Calculated properties

tetragonal LaSc2Al2 (100) (P4/mbm), 4.3-Å-thick slab by HISS+SOC -> density of states within about 0.2 eV of the Fermi level 0.916 states/eV per atom
Nb5Cr (Cmmm), (010) surface, 6.7 Å film by r2SCAN (remark: doubtful) -> density of states within about 0.2 eV of the Fermi level 1.202 states/eV per atom
rhombohedral Au2Cu3InSn6 (11-20) (R-3), 11.2-Å-thick slab by HSE12s -> density of states within about 0.2 eV of the Fermi level 0.285 states/eV per atom
V5Pd7 (C2/m), (100) surface, 8.1 Å film by LDA -> density of states within about 0.2 eV of the Fermi level 1.299 states/eV per atom
RhCu5, (010) slab, thickness: approx. 7 Å by vdW-DF3-opt1 -> density of states within about 0.2 eV of the Fermi level 0.557 states/eV per atom
tetragonal Ru2CoNiAl4 (100) (I4/mmm), 10.4-Å-thick slab by HISS -> density of states within about 0.2 eV of the Fermi level 0.329 states/eV per atom
monoclinic Y2PdGa2 (010) (C2/m), 8.6-Å-thick slab by r2SCAN+SOC -> density of states within about 0.2 eV of the Fermi level 0.750 states/eV per atom
tetragonal Ti4In2C (001) (I4_1/amd), 19.1-Å-thick slab by r2SCAN+rVV10 -> density of states within about 0.2 eV of the Fermi level 0.918 states/eV per atom
tetragonal La5As4Bi (110) (I4/mmm), 12.4-Å-thick slab by PBEsol -> density of states within about 0.2 eV of the Fermi level 0.092 states/eV per atom
CaRh2GaSi (P4/nmm), (100) surface, 8.2 Å film by HISS -> density of states within about 0.2 eV of the Fermi level 0.278 states/eV per atom
Au5Al (P-62m), (10-10) surface, 17.2 Å film by PBEsol -> density of states within about 0.2 eV of the Fermi level 0.357 states/eV per atom
rhombohedral Ti4TaRu3Cu2 (R3m) by PBEsol -> density of states within about 0.2 eV of the Fermi level 0.645 states/eV per atom, shear modulus (Hill average) 50.79 GPa, Young's modulus (Hill average) 140.6 GPa, elastic constant C11 292.2 GPa, elastic constant C12 172.7 GPa, elastic constant C13 142.4 GPa